PtTe2 (platinum ditelluride), ultrathin sheet
functional: GGA-PBE
remark: doubtful
electron effective mass: 0.21 m_e

ordered In1.5Ga0.5O3 (R3, rhombohedral), -1.6% biaxial strain in the (0001) plane
functional: GGA-PBE
electron effective mass: 0.16 m_e

Ca2In2O5 (C2/c)
functional: GGA-PBEsol
electron effective mass: 0.22 m_e

Cd5SeTe4 (I-4), +4.5% uniaxial strain along [110], other dimensions held
functional: GGA-PBEsol
electron effective mass: 0.05 m_e

NaLiTaNbO6 (R3, rhombohedral), -0.75% biaxial strain in the (0001) plane
functional: vdW-DF-cx
electron effective mass: 1.09 m_e

ZrTiO4 (P21)
functional: LDA
remark: doubtful
electron effective mass: 1.81 m_e

W2Mo2STe7 (Cm)
functional: GGA-PBE
electron effective mass: 0.59 m_e

ordered SnS1.5Se0.5 (P3m1, trigonal), +2% biaxial strain in the (0001) plane, other dimensions held
functional: PBE+D3(BJ)
electron effective mass: 0.37 m_e

Li2HfMoO6 (C2, monoclinic)
functional: PW91
electron effective mass: 4.15 m_e

S (elemental sulfur) (P3_221, trigonal), +1.5% biaxial strain in the (0001) plane
functional: r2SCAN+D4
electron effective mass: 0.70 m_e

Pb3Zr2TiO9 (Amm2, orthorhombic), -3% biaxial strain in the (100) plane
functional: GGA-PBE
remark: doubtful
electron effective mass: 0.35 m_e

ZrC (zirconium(IV) carbide) (P6_3mc, hexagonal), -1% biaxial strain in the (0001) plane
functional: GGA-PBEsol
electron effective mass: 0.34 m_e